Q: What does DFT-HSE06 give for a N atom occupying an O lattice site (N_O) (site 1 of 4) in HfVO4 (C2/m) (1 in every 24 substituted)?
A: The theoretical gap between the highest occupied and lowest unoccupied levels is 3.017 eV, the total spin magnetic moment of the cell is 5 μ_B and the highest spin magnetic moment among all atomic sites is 0.793 μ_B.

Task: estimate the DFT-r2SCAN result for ordered InAs0.75Sb0.25 (I-42m).
Answer: theoretical gap between the highest occupied and lowest unoccupied levels 0.000 eV

Q: What does r²SCAN+D3(BJ) give for WMo3S4Se2Te2 (P3m1)?
A: The theoretical gap between the highest occupied and lowest unoccupied levels is 0.000 eV.

Task: estimate the DFT-HSE06 result for Nb3Se5 (P1).
Answer: theoretical gap between the highest occupied and lowest unoccupied levels 0.000 eV

Task: estimate the DFT-r2SCAN result for the neutral P vacancy (V_P) in Ga4PAs2Sb (Amm2) (simulation box of 32 atoms).
Answer: theoretical gap between the highest occupied and lowest unoccupied levels 0.000 eV

Q: What does DFT-HSE06 give for a P atom occupying a Ge lattice site (P_Ge) in La6SiGe2Se3 (P-1) (1 in every 6 substituted)?
A: The theoretical gap between the highest occupied and lowest unoccupied levels is 0.000 eV.

Task: estimate the DFT-HSE06 result for CaV2O5 (Pmmn).
Answer: theoretical gap between the highest occupied and lowest unoccupied levels 3.382 eV and highest spin magnetic moment among all atomic sites 0.699 μ_B

Task: estimate the optB86b-vdW result for a neutral In vacancy (next to 3 As and 1 Sb) in In3AlAs3Sb (Pmm2) (32-atom cell).
Answer: theoretical gap between the highest occupied and lowest unoccupied levels 0.000 eV

Q: What does DFT-HSE06 give for a neutral Rb interstitial in RbCaVCl6 (P312) (27-atom cell)?
A: The theoretical gap between the highest occupied and lowest unoccupied levels is 2.929 eV, the total spin magnetic moment of the cell is 7 μ_B and the highest spin magnetic moment among all atomic sites is 2.026 μ_B.

Q: What does HSE06+D3(BJ) give for Pb substituting for Ga (next to 1 In and 3 Se) in InGaSe2 (P-6m2) (1 in 12)?
A: The theoretical gap between the highest occupied and lowest unoccupied levels is 0.181 eV and the highest spin magnetic moment among all atomic sites is 0.119 μ_B.

Q: What does DFT-r2SCAN give for neutral Ga on the Sb site (Ga_Sb) (site 2 of 2) in Ga3PSb2 (R3) (simulation box of 24 atoms)?
A: The theoretical gap between the highest occupied and lowest unoccupied levels is 0.000 eV.

Q: What does DFT-PBEsol give for K2FeO6I (Fm-3m) (remark: not the ground state; doubtful: the moment doesn't fit the electron count, so bands are partly filled on this k-mesh)?
A: The theoretical gap between the highest occupied and lowest unoccupied levels is 0.000 eV.

Q: What does DFT-HSE06 give for the neutral O vacancy (V_O) (site 3 of 3) in LaCuO3 (P21/c) (simulation box of 40 atoms)?
A: The theoretical gap between the highest occupied and lowest unoccupied levels is 1.477 eV.

Task: estimate the optB88-vdW result for InAlPSb (P3m1).
Answer: theoretical gap between the highest occupied and lowest unoccupied levels 0.000 eV

Task: estimate the DFT-r2SCAN result for a Mg atom occupying a Ga lattice site (Mg_Ga) (next to 1 P and 3 Sb) in InGa3P3Sb (P3m1) (1 in every 12 substituted) (remark: doubtful: the moment doesn't fit the electron count, so bands are partly filled on this k-mesh).
Answer: theoretical gap between the highest occupied and lowest unoccupied levels 0.000 eV

Task: estimate the DFT-PBEsol result for a Cl atom occupying an O lattice site (Cl_O) (site 3 of 4) in Na2Ca2C3O9 (Amm2) (with 2.78% chlorine).
Answer: theoretical gap between the highest occupied and lowest unoccupied levels 1.284 eV